Relaxed structures from a DFT study of CH4 adsorbed on Mo(321) precovered with 7.2 CH3 per nm²

They can include metastable forms and reference structures, such as a clean host or a free molecule. Learned potentials proposed many of the starting structures, and made any amorphous part.

A slab (C9H28Mo66), relaxed in rev-vdW-DF2 with the first 30 atoms held:
103
Lattice="9.9571 0 0 -1.9914 11.1768 0 0 0 25" pbc="T T F"
Mo 0 0 6
Mo 7.966 1.863 6
Mo 5.974 3.726 6
Mo 3.983 5.588 6
Mo 1.991 7.451 6
Mo 0 9.314 6
Mo 2.987 0.532 6.841
Mo 0.996 2.395 6.841
Mo 8.961 4.258 6.841
Mo 6.97 6.121 6.841
Mo 4.978 7.983 6.841
Mo 2.987 9.846 6.841
Mo 5.974 1.065 7.683
Mo 3.983 2.927 7.683
Mo 1.991 4.79 7.683
Mo 0 6.653 7.683
Mo 7.966 8.516 7.683
Mo 5.974 10.379 7.683
Mo 8.961 1.597 8.525
Mo 6.97 3.46 8.525
Mo 4.978 5.322 8.525
Mo 2.987 7.185 8.525
Mo 0.996 9.048 8.525
Mo -0.996 10.911 8.525
Mo 3.983 0.266 9.366
Mo 1.991 2.129 9.366
Mo 0 3.992 9.366
Mo 7.966 5.854 9.366
Mo 5.974 7.717 9.366
Mo 3.983 9.58 9.366
Mo 6.995 0.804 10.213
Mo 4.986 2.68 10.226
Mo 3.01 4.523 10.215
Mo 1.003 6.399 10.232
Mo -0.973 8.249 10.219
Mo 6.976 10.126 10.23
Mo 0.038 1.322 11.067
Mo 8.005 3.171 11.061
Mo 6.007 5.042 11.065
Mo 4.024 6.894 11.063
Mo 2.02 8.764 11.057
Mo 0.035 10.617 11.062
Mo 3.001 11.169 11.85
Mo 3.01 1.875 11.891
Mo 1.011 3.728 11.891
Mo -0.986 5.607 11.871
Mo 6.984 7.452 11.894
Mo 4.989 9.335 11.864
Mo 5.971 2.313 12.731
Mo 1.99 6.053 12.723
Mo 7.96 9.781 12.722
Mo 7.958 0.492 12.836
Mo 3.967 4.228 12.847
Mo -0.022 7.93 12.848
Mo 0.955 1.043 13.471
Mo 8.976 3.03 13.481
Mo 6.942 4.772 13.455
Mo 4.992 6.758 13.491
Mo 2.963 8.494 13.454
Mo 1.002 10.466 13.48
Mo 3.932 1.525 14.264
Mo 7.904 7.188 14.35
Mo 3.942 10.864 14.288
Mo 1.938 3.453 14.354
Mo -0.087 5.27 14.362
Mo 5.901 9.011 14.364
C 5.136 5.017 14.945
C 9.112 1.326 14.984
C 1.16 8.753 14.97
H 8.293 0.581 15.134
H 4.339 4.243 15.079
H 0.376 7.966 15.107
H 6.037 4.535 15.423
H 2.082 8.3 15.438
H 0.064 0.847 15.452
H 8.848 2.189 15.644
H 4.847 5.87 15.614
H 0.862 9.6 15.639
C 1.548 4.987 16.034
H 1.251 6.061 16.006
C 7.501 8.74 16.04
H 7.369 9.842 16.008
H 2.649 5.057 16.099
H -1.355 8.639 16.111
C 2.909 2.311 16.175
C 8.59 5.903 16.205
C 4.676 9.882 16.22
H 3.324 1.277 16.353
H 8.725 4.817 16.409
H 7.503 6.055 16.378
H 3.606 10.185 16.391
H 1.884 2.232 16.583
H 6.363 2.239 16.581
H 4.708 8.849 16.615
H 3.485 2.988 16.828
H 5.285 10.528 16.874
H 1.168 4.571 16.981
H -0.83 6.469 16.984
H 7.068 8.368 16.982
C 6.529 2.427 17.652
H 6.479 3.506 17.848
H 7.518 2.049 17.941
H 5.756 1.913 18.237

A slab (C9H28Mo66), relaxed in rev-vdW-DF2 with the first 30 atoms held:
103
Lattice="9.9571 0 0 -1.9914 11.1768 0 0 0 25" pbc="T T F"
Mo 0 0 6
Mo 7.966 1.863 6
Mo 5.974 3.726 6
Mo 3.983 5.588 6
Mo 1.991 7.451 6
Mo 0 9.314 6
Mo 2.987 0.532 6.841
Mo 0.996 2.395 6.841
Mo 8.961 4.258 6.841
Mo 6.97 6.121 6.841
Mo 4.978 7.983 6.841
Mo 2.987 9.846 6.841
Mo 5.974 1.065 7.683
Mo 3.983 2.927 7.683
Mo 1.991 4.79 7.683
Mo 0 6.653 7.683
Mo 7.966 8.516 7.683
Mo 5.974 10.379 7.683
Mo 8.961 1.597 8.525
Mo 6.97 3.46 8.525
Mo 4.978 5.322 8.525
Mo 2.987 7.185 8.525
Mo 0.996 9.048 8.525
Mo -0.996 10.911 8.525
Mo 3.983 0.266 9.366
Mo 1.991 2.129 9.366
Mo 0 3.992 9.366
Mo 7.966 5.854 9.366
Mo 5.974 7.717 9.366
Mo 3.983 9.58 9.366
Mo 6.974 0.812 10.222
Mo 4.998 2.662 10.223
Mo 2.999 4.535 10.239
Mo 1.025 6.387 10.223
Mo -0.981 8.256 10.225
Mo 6.993 10.12 10.206
Mo 0.037 1.317 11.052
Mo 7.992 3.187 11.06
Mo 6.016 5.033 11.066
Mo 4.019 6.903 11.069
Mo 2.034 8.75 11.061
Mo 0.033 10.629 11.058
Mo 4.972 0.014 11.87
Mo 2.991 1.872 11.887
Mo 1.001 3.737 11.881
Mo -0.979 5.602 11.896
Mo 6.983 7.471 11.862
Mo 4.985 9.317 11.886
Mo 7.961 0.469 12.707
Mo 3.973 4.184 12.739
Mo 0.008 7.959 12.73
Mo 5.948 2.343 12.835
Mo 1.971 6.066 12.847
Mo 7.939 9.799 12.784
Mo 0.966 1.117 13.445
Mo 8.927 2.912 13.446
Mo 0.972 10.39 13.429
Mo 6.987 4.889 13.485
Mo 4.976 6.644 13.452
Mo 3.022 8.616 13.489
Mo -0.059 5.338 14.348
Mo 5.984 9.091 14.337
Mo 3.889 1.551 14.356
Mo 1.868 3.392 14.366
Mo 7.904 7.189 14.357
Mo 3.911 10.863 14.361
C 7.128 3.156 14.949
C 3.177 6.887 14.96
H 6.32 2.385 15.064
H 2.384 6.108 15.097
H 8.027 2.675 15.432
H 4.089 6.42 15.432
H 6.833 4.002 15.622
H 2.884 7.737 15.629
H -0.6 8.028 15.932
H 7.402 0.563 16.012
C 3.486 3.091 16.039
H 3.312 4.19 16.01
C -0.422 6.929 16.003
H 0.683 6.877 16.05
H 6.645 10.534 15.978
C 5.534 10.638 16.004
H 4.59 3.032 16.104
C 4.611 0.267 16.186
C 0.614 4.061 16.204
C 6.648 7.826 16.207
H 3.512 0.408 16.314
H 0.716 2.972 16.413
H -0.469 4.247 16.377
H 6.798 6.739 16.399
H 5.565 7.966 16.406
H 2.744 10.359 16.398
H -0.929 10.91 16.594
H 5.115 0.837 16.984
H 3.069 2.706 16.983
H 1.168 4.619 16.976
H -0.821 6.575 16.967
H 7.206 8.394 16.967
H 5.169 10.242 16.965
C -0.859 10.842 17.69
H -0.221 9.992 17.962
H 1.569 0.591 18.087
H -1.861 10.703 18.114

A slab (C9H28Mo66), relaxed in rev-vdW-DF2 with the first 30 atoms held:
103
Lattice="9.9571 0 0 -1.9914 11.1768 0 0 0 25" pbc="T T F"
Mo 0 0 6
Mo 7.966 1.863 6
Mo 5.974 3.726 6
Mo 3.983 5.588 6
Mo 1.991 7.451 6
Mo 0 9.314 6
Mo 2.987 0.532 6.841
Mo 0.996 2.395 6.841
Mo 8.961 4.258 6.841
Mo 6.97 6.121 6.841
Mo 4.978 7.983 6.841
Mo 2.987 9.846 6.841
Mo 5.974 1.065 7.683
Mo 3.983 2.927 7.683
Mo 1.991 4.79 7.683
Mo 0 6.653 7.683
Mo 7.966 8.516 7.683
Mo 5.974 10.379 7.683
Mo 8.961 1.597 8.525
Mo 6.97 3.46 8.525
Mo 4.978 5.322 8.525
Mo 2.987 7.185 8.525
Mo 0.996 9.048 8.525
Mo -0.996 10.911 8.525
Mo 3.983 0.266 9.366
Mo 1.991 2.129 9.366
Mo 0 3.992 9.366
Mo 7.966 5.854 9.366
Mo 5.974 7.717 9.366
Mo 3.983 9.58 9.366
Mo 6.991 0.799 10.22
Mo 4.988 2.673 10.221
Mo 3.011 4.533 10.214
Mo 1.002 6.395 10.231
Mo -0.971 8.253 10.216
Mo 6.979 10.126 10.232
Mo 0.03 1.317 11.064
Mo 8.006 3.171 11.06
Mo 6.004 5.045 11.063
Mo 4.025 6.897 11.062
Mo 2.023 8.766 11.066
Mo 0.038 10.619 11.065
Mo 2.998 1.868 11.822
Mo 1.014 3.72 11.9
Mo -0.987 5.613 11.869
Mo 6.986 7.454 11.891
Mo 4.993 9.334 11.876
Mo 3.003 11.169 11.886
Mo 5.965 2.324 12.728
Mo 1.993 6.059 12.727
Mo 7.973 9.78 12.722
Mo 7.952 0.487 12.846
Mo 3.97 4.212 12.824
Mo -0.019 7.922 12.844
Mo 0.978 1.059 13.48
Mo 8.95 3.033 13.479
Mo 6.941 4.779 13.455
Mo 4.991 6.755 13.493
Mo 2.965 8.501 13.457
Mo 1.018 10.474 13.49
Mo 1.962 3.392 14.249
Mo 3.98 1.535 14.293
Mo 7.914 7.184 14.349
Mo -0.084 5.267 14.374
Mo 5.886 9.001 14.361
Mo 3.938 10.899 14.364
C 9.104 1.328 14.976
C 5.128 5.019 14.952
C 1.174 8.742 14.971
H 8.312 0.547 15.118
H 4.315 4.248 15.068
H 0.382 7.961 15.106
H 6.024 4.531 15.431
H 2.084 8.267 15.438
H 0.066 0.891 15.464
H 8.799 2.183 15.631
H 4.832 5.86 15.631
H 0.887 9.591 15.643
C 7.544 8.767 16.012
H 7.347 9.861 15.956
C 5.307 1.2 16.125
C 1.369 4.673 16.089
H -1.308 8.733 16.061
H 4.947 2.266 16.162
H 2.392 4.207 16.194
C 8.609 5.911 16.208
C 4.638 9.649 16.219
H 6.384 1.302 16.348
H 1.567 5.742 16.3
H 7.539 6.194 16.349
H 4.847 8.57 16.403
H 3.555 9.731 16.435
H 8.608 4.83 16.451
H 0.788 4.249 16.923
H 4.821 0.685 16.969
H 2.067 0.987 16.986
H -0.775 6.449 16.982
H 7.149 8.403 16.974
H 5.179 10.236 16.98
H -0.762 10.86 17.887
C 1.657 0.691 17.963
H 0.871 1.4 18.256
H 2.454 0.699 18.716

A slab (C9H28Mo66), relaxed in rev-vdW-DF2 with the first 30 atoms held:
103
Lattice="9.9571 0 0 -1.9914 11.1768 0 0 0 25" pbc="T T F"
Mo 0 0 6
Mo 7.966 1.863 6
Mo 5.974 3.726 6
Mo 3.983 5.588 6
Mo 1.991 7.451 6
Mo 0 9.314 6
Mo 2.987 0.532 6.841
Mo 0.996 2.395 6.841
Mo 8.961 4.258 6.841
Mo 6.97 6.121 6.841
Mo 4.978 7.983 6.841
Mo 2.987 9.846 6.841
Mo 5.974 1.065 7.683
Mo 3.983 2.927 7.683
Mo 1.991 4.79 7.683
Mo 0 6.653 7.683
Mo 7.966 8.516 7.683
Mo 5.974 10.379 7.683
Mo 8.961 1.597 8.525
Mo 6.97 3.46 8.525
Mo 4.978 5.322 8.525
Mo 2.987 7.185 8.525
Mo 0.996 9.048 8.525
Mo -0.996 10.911 8.525
Mo 3.983 0.266 9.366
Mo 1.991 2.129 9.366
Mo 0 3.992 9.366
Mo 7.966 5.854 9.366
Mo 5.974 7.717 9.366
Mo 3.983 9.58 9.366
Mo 6.974 0.812 10.222
Mo 4.998 2.662 10.224
Mo 2.999 4.535 10.239
Mo 1.024 6.387 10.223
Mo -0.981 8.256 10.225
Mo 6.993 10.12 10.206
Mo 0.037 1.317 11.052
Mo 7.992 3.187 11.06
Mo 6.016 5.033 11.066
Mo 4.019 6.903 11.069
Mo 2.034 8.75 11.061
Mo 0.033 10.629 11.058
Mo 4.972 0.014 11.87
Mo 2.991 1.872 11.887
Mo 1.001 3.737 11.881
Mo -0.979 5.602 11.896
Mo 6.983 7.471 11.862
Mo 4.985 9.317 11.886
Mo 7.961 0.469 12.708
Mo 3.973 4.184 12.739
Mo 0.008 7.959 12.73
Mo 5.948 2.342 12.835
Mo 1.972 6.066 12.847
Mo 7.939 9.799 12.784
Mo 0.965 1.117 13.445
Mo 8.927 2.912 13.446
Mo 0.972 10.389 13.429
Mo 6.987 4.889 13.485
Mo 4.976 6.644 13.452
Mo 3.022 8.616 13.489
Mo -0.059 5.338 14.348
Mo 5.985 9.09 14.337
Mo 3.889 1.551 14.356
Mo 1.868 3.392 14.366
Mo 7.904 7.189 14.357
Mo 3.911 10.862 14.361
C 7.129 3.156 14.95
C 3.177 6.887 14.96
H 6.32 2.384 15.065
H 2.384 6.108 15.097
H 8.027 2.675 15.432
H 4.09 6.42 15.432
H 6.833 4.002 15.623
H 2.884 7.737 15.629
H -0.599 8.03 15.929
H 7.401 0.562 16.013
C 3.485 3.09 16.04
H 3.312 4.189 16.011
C -0.421 6.931 16.002
H 0.685 6.88 16.049
H 6.644 10.532 15.979
C 5.533 10.637 16.005
H 4.59 3.03 16.105
C 4.609 0.264 16.187
C 0.614 4.062 16.204
C 6.649 7.827 16.208
H 3.51 0.405 16.313
H 0.716 2.974 16.415
H -0.468 4.249 16.377
H 6.801 6.74 16.4
H 5.566 7.965 16.407
H 2.743 10.357 16.398
H -0.941 11.025 16.623
H 5.112 0.834 16.985
H 3.068 2.705 16.984
H 1.168 4.621 16.976
H -0.82 6.578 16.967
H 7.207 8.396 16.967
H 5.167 10.241 16.965
C -0.885 10.881 17.712
H -0.357 9.943 17.926
H -1.9 10.836 18.127
H 1.651 0.541 18.167

A slab (C9H28Mo66), relaxed in rev-vdW-DF2 with the first 30 atoms held:
103
Lattice="9.9571 0 0 -1.9914 11.1768 0 0 0 25" pbc="T T F"
Mo 0 0 6
Mo 7.966 1.863 6
Mo 5.974 3.726 6
Mo 3.983 5.588 6
Mo 1.991 7.451 6
Mo 0 9.314 6
Mo 2.987 0.532 6.841
Mo 0.996 2.395 6.841
Mo 8.961 4.258 6.841
Mo 6.97 6.121 6.841
Mo 4.978 7.983 6.841
Mo 2.987 9.846 6.841
Mo 5.974 1.065 7.683
Mo 3.983 2.927 7.683
Mo 1.991 4.79 7.683
Mo 0 6.653 7.683
Mo 7.966 8.516 7.683
Mo 5.974 10.379 7.683
Mo 8.961 1.597 8.525
Mo 6.97 3.46 8.525
Mo 4.978 5.322 8.525
Mo 2.987 7.185 8.525
Mo 0.996 9.048 8.525
Mo -0.996 10.911 8.525
Mo 3.983 0.266 9.366
Mo 1.991 2.129 9.366
Mo 0 3.992 9.366
Mo 7.966 5.854 9.366
Mo 5.974 7.717 9.366
Mo 3.983 9.58 9.366
Mo 6.974 0.812 10.222
Mo 4.998 2.662 10.223
Mo 2.999 4.535 10.239
Mo 1.024 6.387 10.223
Mo -0.981 8.256 10.225
Mo 6.993 10.12 10.206
Mo 0.037 1.317 11.052
Mo 7.992 3.187 11.06
Mo 6.016 5.033 11.066
Mo 4.019 6.903 11.069
Mo 2.034 8.75 11.061
Mo 0.033 10.629 11.058
Mo 4.972 0.014 11.87
Mo 2.991 1.872 11.887
Mo 1.001 3.737 11.881
Mo -0.979 5.602 11.896
Mo 6.983 7.471 11.863
Mo 4.985 9.317 11.886
Mo 7.961 0.469 12.708
Mo 3.973 4.184 12.739
Mo 0.008 7.959 12.73
Mo 5.948 2.343 12.835
Mo 1.971 6.066 12.847
Mo 7.939 9.799 12.784
Mo 0.965 1.117 13.445
Mo 8.926 2.912 13.446
Mo 0.972 10.39 13.429
Mo 6.987 4.889 13.485
Mo 4.976 6.645 13.452
Mo 3.022 8.616 13.489
Mo -0.059 5.339 14.348
Mo 5.984 9.091 14.337
Mo 3.888 1.552 14.356
Mo 1.868 3.392 14.366
Mo 7.904 7.19 14.357
Mo 3.91 10.863 14.361
C 7.128 3.156 14.949
C 3.177 6.887 14.96
H 6.32 2.385 15.064
H 2.384 6.108 15.097
H 8.026 2.675 15.432
H 4.09 6.42 15.432
H 6.832 4.002 15.623
H 2.884 7.737 15.63
H -0.598 8.031 15.931
H 7.4 0.563 16.013
C 3.485 3.091 16.039
H 3.312 4.19 16.01
C -0.421 6.931 16.003
H 0.684 6.879 16.049
H 6.643 10.534 15.979
C 5.532 10.638 16.005
H 4.59 3.031 16.105
C 4.609 0.265 16.186
C 0.614 4.063 16.204
C 6.649 7.828 16.208
H 3.51 0.407 16.312
H 0.716 2.974 16.415
H -0.468 4.25 16.377
H 6.8 6.741 16.4
H 5.567 7.967 16.407
H 2.742 10.358 16.398
H -0.944 10.974 16.605
H 5.112 0.835 16.985
H 3.069 2.706 16.983
H 1.169 4.621 16.976
H -0.82 6.579 16.967
H 7.207 8.396 16.967
H 5.166 10.242 16.966
C -0.878 10.883 17.699
H -0.283 9.997 17.955
H 1.597 0.602 18.113
H -1.886 10.786 18.121
